Crystal & Symmetry & System & Theory & Remark & Result \\
\hline
amorphous In-Ga-Zn-O (In:Ga:Zn = 1:1:2) & - & O atom (neighbours Zn at 2.03 Å (which has 4 O), In at 2.11 Å (6 O), Ga at 2.15 Å (5 O), In at 2.31 Å (4 O), Zn at 2.45 Å (5 O); 3.26 Å from the defect) at an O vacancy holding one H (charge -1; as H on metal; the missing O was bonded to 1 In, 1 Ga and 2 Zn; nearest metals In at 2.0 Å, Zn at 2.0 Å, Zn at 2.1 Å, Ga at 2.2 Å and Zn at 3.4 Å) & LAK on r2SCAN geometries & such values missed their lab check; a learned potential made the glass; metals trap two of the electrons, and in HSE06 such forms are almost never as stable as charge +1 & ¹⁷O quadrupole coupling constant (C_Q) 2.81 MHz; electric field gradient asymmetry parameter 0.44 \\
unsupported 8-cation-layer Hf$_{0.5}$Zr$_{0.5}$O$_2$ (100) slab cleaved from the centrosymmetric orthorhombic Pbcn phase & - & hkl relative to a 4.9 Å × 5.7 Å × 5.2 Å cell, alternating Hf and Zr cation planes, unpassivated & one-shot HSE06 on r2SCAN+rVV10 orbitals and geometries & not checked against measurements; it may have no barrier to the lower form; only metastable & E$_{surf}$ (mean of both faces) 1.89 J/m2; energy above the bulk monoclinic (P21/c) polymorph 518.4 meV per cation \\
amorphous In-Ga-Zn-O (In:Ga:Zn = 3:2:1) & - & In atom (bonded to 6 O; 2.48 Å from the defect) at an O vacancy (charge +2; the missing O was bonded to 3 In and 1 Zn; nearest metals In at 2.3 Å, In at 2.3 Å, Zn at 2.5 Å, In at 2.5 Å and Ga at 3.4 Å) & LAK on r2SCAN geometries & such values missed their lab check, which had only other elements; a learned potential made the glass; includes a lasting rearrangement of the glass & QCC C_Q for In-115 254 MHz \\
CHCHCCHCH$_2$CHC* + O* → CCHCH$_2$CHCCHC* + OH* on Pt(111) & - & - & non-spin-polarized r2SCAN+rVV10//rev-vdW-DF2 & the same calculation in rev-vdW-DF2 missed its lab check; these minima needn't be the lowest & E$_{TS}$ − E$_{min}$, with min the local minimum just before the transition state 1.450 eV; reverse E$_a$ from the product-side minimum next to the TS 1.286 eV \\
reaction Hf(CH3O)(MeCp)* → Hf(CH3O)* + (MeCp)* on Hf/N-terminated HfN(100) & - & - & optB88-vdW//rev-vdW-DF2 & the same calculation in rev-vdW-DF2 missed its lab check & barrier height from the adsorbed reactant to the transition state 1.94 eV \\
S_O near the amorphous HfO$_2$/MoS$_2$ monolayer heterointerface & - & within a-HfO$_2$, 1.4 Å beyond interface 2, first shell of 3 Hf & r2SCAN+rVV10 & one site in one model; includes a wider rearrangement of the stack; not converged with the cell's size; an unsure charge correction; its depth differs with its charge; the same calculation in HSE06 missed its lab check & effective U for charge state +5 -0.70 eV \\
amorphous In-Ga-Zn oxide (In:Ga:Zn = 2:3:1) & - & O atom (bonded to 3 Ga at 1.85 to 2.02 Å), defect-free, quenched sample 8 & DFT (r2SCAN) & such values missed their lab check; a learned potential made the glass & ¹⁷O quadrupole coupling constant (C_Q) 3.40 MHz; electric field gradient asymmetry parameter 0.86 \\
amorphous In-Zn oxide (In:Zn = 5:1) & - & In atom (bonded to 5 O and 1 H; to 5 O without the defect; 2.26 Å from the defect) at interstitial H (charge -1; as H on metal; nearest metals Zn at 1.7 Å, In at 1.9 Å, In at 2.3 Å, In at 3.1 Å and In at 3.4 Å) & LAK on r2SCAN geometries & such values missed their lab check, which had only other elements; a learned potential made the glass; usually not the lowest form at this charge & QCC C_Q for In-115 190 MHz \\
AlOF in amorphous form & - & ligand transfer F* + Si(CH3)3(NMe2) → NMe2* + SiF(CH3)3, which hands NMe2 to a top Al atom (originally bonded to 4 F and 2 O), cell area 1.39 nm² & RPBE//r2SCAN+rVV10 & r2SCAN+rVV10 missed its lab check on barriers; a lower path may exist; one site of one small amorphous model; the starting site has a lower form & barrier height measured from the adsorbed state 2.37 eV; relative energy of the transition state, with the separated reactants as zero 2.75 eV; transition-state energy relative to the adsorbed products 2.76 eV; overall activation barrier including product desorption (maximum energy increase from any state to a subsequent one) 2.75 eV \\
bare W(110) surface & - & surface W atom (bonded to H and 10 W, and to C and Al of the adsorbate; 0.1 Å above the adsorbate-free surface's top heavy atom) beside intact adsorbed AlEt3, θ = 0.88 nm⁻² & r2SCAN+rVV10 & at best metastable, as a reacted form is lower & r(W-H) 2.15 Å; min. W-W bond distance 2.73 Å; longest W-W bond distance 3.26 Å; length of the W-C bond to the adsorbed species 2.65 Å; length of the W-Al bond to the adsorbed species 2.69 Å \\
atomic carbon on the Ni-terminated (100) surface of δ-Ni$_2$Si (lattice axes b < a < c), precovered with 5.7 CO per nm² & - & A = 1.05 nm² & RPBE//rev-vdW-DF2 & the same calculation in rev-vdW-DF2 missed its lab check on clean surfaces & formation energy referenced to gas-phase CH$_4$ and H$_2$ 3.35 eV; change in adsorption energy relative to the clean surface (positive = weaker binding) 0.54 eV \\
otherwise H-terminated Si(110) & - & band of the umbrella of SiH3 bonded to Si (mixed with the umbrella of SiH3 bonded to Ge; one mode per cell) at the reacting site after the step Si2H6(g) → SiH3* + SiH3* (at two bonded surface atoms (bare Si and bare Ge)), simulation cell of 1.3 nm² & rev-vdW-DF2 & not checked against measurements; the product may have lower forms & surface-normal component of the infrared intensity per cell 150 km/mol \\
amorphous In-Ga-O with In:Ga = 2:1 & - & In atom (neighbours O at 2.12, 2.12, 2.17, 2.18 and 2.44 Å; H at 1.93 Å; nearest metal Ga at 3.06 Å; 1.93 Å from the defect) at interstitial H (charge -1; as H on metal; nearest metals In at 1.9 Å, In at 1.9 Å, Ga at 2.3 Å, In at 3.2 Å and Ga at 3.3 Å) & LAK on r2SCAN geometries & such values missed their lab check, which had only other elements; a learned potential made the glass; usually not the lowest form at this charge & QCC C_Q for In-115 204 MHz; electric field gradient asymmetry parameter 0.73 \\
monoclinic HfO2(001) on amorphous SiO2 & - & O atom (bonded to 4 Hf at 2.10 to 2.24 Å; 3.1 Å from the defect's centre; 2.6 Å into the monoclinic HfO2 from the interface) at an O vacancy (charge +2; 0.8 Å into the monoclinic HfO2 from the interface) in a stack & hybrid DFT (HSE06) & one small model of the interface & ground-state IAO charge of O -0.79 e \\
In:MgZnO$_2$ (Pmc2₁) at [In] = 6.6×10²⁰ cm⁻³, i.e. 3.12% of the Mg sites & - & ordered alloy, periodically repeated neutral dopants, lattice constants fixed at the undoped r2SCAN values, no SOC & LAK on r2SCAN geometries & not checked against measurements & host-core-aligned shift of the valence band maximum (VBM) with doping -0.016 eV; fraction of spectral weight preserved at the valence band edge 97 %; proportion of the VBM wavefunction residing on In 0.0 %; doping-induced conduction band edge shift (aligned at the host cores) -0.172 eV; fraction of spectral weight preserved at the conduction band edge 94 %; percentage contribution of indium to the conduction band minimum (CBM) 8.5 % \\
rock-salt PbSe & Fm-3m & Zr on Pb's site, with the pure elements as reservoirs & r2SCAN+rVV10 with HSE06 band edges & not checked against measurements & defect formation energy with E$_F$ halfway between the VBM and CBM -2.34 eV; thermodynamically stable charge state at E$_F$ = E$_{VBM}$ + E$_g$/2 2 e \\
aqueous cleavage of the Si-H bond of Si(OSiH3)(SiH3)2-H (a cluster model of silicon's native oxide) by HF with H3O⁺ & - & 1 M pre-complexed etchant, +3 explicit H2O, associative route & LC-ωPBE-D3(BJ)/SMD//B3LYP-D4 & this method missed its lab check & ΔG of the product complex vs. separated reactants (25 °C) -55.5 kJ mol⁻¹ \\
the reaction Ni(PF3)4* → Ni(PF3)3* + PF3* on Ni/Si-terminated NiSi(111) precovered with 5.2 Cl per nm² & - & 1.54 nm² cell & harmonic transition-state theory on RPBE//rev-vdW-DF2 & the barrier may be too high, as the path starts above the reactants' lowest state; the layer rearranges into a higher form than its reference, and a lower one may exist; the search may have missed a lower arrangement of the layer; may be too fast, as any rise to the separated fragments isn't counted & common logarithm of the reaction probability per surface collision from the gas phase at 300 °C, layer blocking not included -20.6 \\
CoSi & P213 & H trapped at a vacancy of Si, H next to 3 Co, including the vacancy's formation, H taken from H2 gas, removed Si referred to the pure element & r2SCAN+rVV10 on rescaled r2SCAN geometries & not checked against measurements & E$_{sol}$ (no ZPE) 2.33 eV; E$_{sol}$ incl. r2SCAN ZPE 2.38 eV \\
nitrogen-vacancy–fluorine complex near the interface of SiO$_2$-capped polar GaN & - & 3.9 Å from the SiO$_2$/Ga-face GaN(0001) interface (interface 1), on the GaN side & hybrid DFT (HSE06) & one site in one model & net spin magnetic moment in charge state +1 1 μB; shortest interatomic distance from the F atom to a bonded neighbour, Ga, charge state +1 2.014 Å; intrinsic atomic orbital (IAO) partial charge of F in charge state +1 -0.43 e; maximum Hirshfeld spin moment on a single atom (Ga), charge state +1 0.32 μB \\
hexagonal germanium dioxide & - & ($\mathrm{F_{O}}$ + $\mathrm{F_{O}}$) complex, lowest-energy structure taken separately for each charge & DFT (r2SCAN) & the pair may not be bound; not checked against measurements & relaxation volume (charge state +2, electron reservoir at the VBM) -3.1 Å3; trace of the relaxation volume tensor for q = +2, E$_F$ at the CBM 10.2 Å3; ∂E^f/∂ε$_{biax}$, (001) plane, tensile ε > 0, q = +2, E$_F$ = VBM 32 meV/%; minimum ∂E$_{form}$/∂ε over orientations, uniaxial tension along [100] with lateral relaxation, charge state +2, Fermi level at E$_v$ -12 meV/%; max ∂E$_{form}$/∂ε for [100] uniaxial stress, tension positive, maximum taken over orientations, charge state q = +2, ε$_F$ = VBM 27 meV/% \\
antipolar orthorhombic (Pbca) ZrO$_2$ doped with 6.25 cat.% Nd, charge-compensated by oxygen vacancies on 1.56% of the O sites & - & epitaxially strained to the (001) plane of the polar phase at -2% biaxial strain, in its own lowest-energy orientation, single Zr$_{30}$Nd$_2$O$_{63}$ SQS & HSE06 on r2SCAN+rVV10 geometries & not checked against measurements; 4f levels left out & offset of the highest occupied level from that of the polar Pca2_1 film, aligned at the anions -0.12 eV; conduction band minimum relative to that of the polar Pca21 film (aligned at the anions) -0.02 eV \\
C & Fd-3m & B on C's site at the intrinsic stacking fault on (111), charge 0, with its carrier, as in a heavily doped crystal & HSE06 on r2SCAN geometries (VASP) & not checked against measurements; the cell has little or no gap & E$_{seg}$ at the site nearest the fault plane, negative for binding -0.207 eV \\
B1 magnesium oxide & - & ($\mathrm{Sc_{Mg}}$ + $\mathrm{Ga_{Mg}}$) complex, charge +1, spin 1/2, about C2v symmetry, nucleus: Mg with 6 O at 2.08 to 2.11 Å, 4.13 Å from the atom with the most spin, mean of 2 alike & DD-PBE0 on HSE06 geometries & this charge is never the stable one & C$_Q$(²⁵Mg) 0.59 MHz; spin-up minus spin-down electron count in the atom's Voronoi cell 0.006 electrons \\